Simulation summary

| compound | case | functional | remark | thermochemical threshold energy at 0 K [eV] |
|---|---|---|---|---|
| reaction SiHBrI(g) + e⁻ → SiBrI(g) + H⁻(g) | - | r2SCAN-D4//ωB97X-D3(BJ) | not checked against measurements | 1.57 |
| gas-phase ion-pair formation e⁻ + CuF(vtms) → CuF⁻ + SiMe3(vinyl)⁺ + e⁻ | vtms: vinyltrimethylsilane | B2GP-PLYP-D3(BJ)//ωB97X-D3(BJ) | not checked against measurements | 10.04 |
| gas-phase dissociative electron attachment e⁻ + SiCpF3 → SiF3 + Cp⁻ | - | B2GP-PLYP-D3(BJ)//ωB97X-D3(BJ) | not checked against measurements | 1.64 |
| the gas-phase dissociative ionization e⁻ + SiH3Ph → SiH3 + Ph⁺ + 2 e⁻ | - | ωB97M-V//ωB97X-D3(BJ) | not checked against measurements | 12.28 |
| gas-phase dissociative ionization e⁻ + Ta(OMe)3 → Ta(OMe)2⁺ + OCH3 + 2 e⁻ | - | ωB97M-V//ωB97X-D3(BJ) | not checked against measurements; a ground state's spin is unsure | 11.40 |
| the gas-phase dissociative ionization e⁻ + CClBr2I → CClBr2⁺ + I + 2 e⁻ | - | ωB97M-V//ωB97X-D3(BJ) | - | 9.43 |
| the gas-phase ion-pair formation e⁻ + GaHCl2 → GaHCl⁺ + Cl⁻ + e⁻ | - | B2GP-PLYP-D3(BJ)//ωB97X-D3(BJ) | not checked against measurements | 8.30 |
| the gas-phase ion-pair formation e⁻ + RuCpH → RuCp⁺ + H⁻ + e⁻ | - | PBE0-D3(BJ)//ωB97X-D3(BJ) | not checked against measurements | 8.23 |
| gas-phase dissociative ionization e⁻ + HfEtCl2 → HfCl2⁺ + C2H5 + 2 e⁻ | - | CCSD(T)//ωB97X-D3(BJ) | not checked against measurements | 10.44 |
| reaction ReOF$_{4}$(g) + e⁻ → ReOF$_{3}$(g) + F⁻(g) | - | r2SCAN-D4//ωB97X-D3(BJ) | not checked against measurements | 1.67 |
| electron-induced heterolytic dissociation BH$_{2}$(CO) → BH$_{2}$⁻ + CO⁺ in the gas phase | - | CCSD(T)//ωB97X-D3(BJ) | not checked against measurements; a ground state's spin is unsure | 15.83 |
| gas-phase dissociative ionization e⁻ + Si2H5(NiPr2) → SiH3SiH2N(CH(CH3)2)CHCH3 + CH3⁺ + 2 e⁻ | parent molecule: (diisopropylamino)disilane | ωB97M-V//ωB97X-D3(BJ) | not checked against measurements | 13.13 |
| the gas-phase ion-pair formation e⁻ + RhCl3 → RhCl2⁺ + Cl⁻ + e⁻ | - | CCSD(T)//ωB97X-D3(BJ) | not checked against measurements; a ground state's spin is unsure | 8.66 |
| gas-phase dissociative ionization e⁻ + Ga(C5Me5)Me → Ga(C5Me5) + CH3⁺ + 2 e⁻ | - | ωB97M-V//ωB97X-D3(BJ) | not checked against measurements | 10.08 |
| electron-impact fragmentation of SiH$_{2}$(OH)$_{2}$ gas into the cation SiH(OH)$_{2}$⁺ and the atomic anion H⁻ | - | r2SCAN-D4//ωB97X-D3(BJ) | not checked against measurements | 10.11 |
| gas-phase dissociative electron attachment e⁻ + HfCp(OMe)3 → Hf(OMe)3⁻ + Cp | - | PBE0-D3(BJ)//ωB97X-D3(BJ) | not checked against measurements | 3.77 |